Compound	Space group	Case	Method	Remark	Result
amorphous InGaZnO4 with an amorphous Al2O3 overlayer	-	O atom (bonded to 3 Al at 1.79 to 1.81 Å; 2.8 Å from the defect's centre; 1.5 Å into the amorphous Al2O3 from the interface) at an O vacancy with added N (charge -1; 0.1 Å into the amorphous InGaZnO4 from the interface) in a stack	HSE06	one small model of the interface; includes a wider rearrangement of the stack	oxygen partial atomic charge (IAO scheme, ground state) -0.90 e
La2C2Cl	C2/c	r2SCAN-optimized geometry with lattice parameters b < c < a	r²SCAN + Boltzmann transport with a constant relaxation time	this method missed its lab check on Hall coefficients for a constant mean free path; the mean Hall coefficient's sign depends on the scattering that is assumed; so anisotropic that a polycrystal's value can lie far from the mean; numerically unsure, as it hardly conducts in one direction	directionally averaged low-field Hall coefficient R0 at T = 295 K -7.41 ×10⁻¹⁰ m³/C
amorphous oxide of Ga and Zn in the atomic ratio 1:5	-	O atom (bonded to 4 Zn at 1.95 to 2.07 Å), defect-free, melt-quenched sample 1	LAK on r²SCAN geometries	such values missed their lab check; a learned potential made the glass	¹⁷O QCC (C_Q) -1.58 MHz
the gas-phase oxidative addition Pt(CH2CHCH2)2 + HI → PtH(CH2CHCH2)2I	-	-	PW6B95-D3(BJ)//ωB97X-D3(BJ)	the same calculation in ωB97M-V missed its lab check on activation energies	activation enthalpy at 298 K relative to the separated reactants on the singlet surface 24.1 kJ mol⁻¹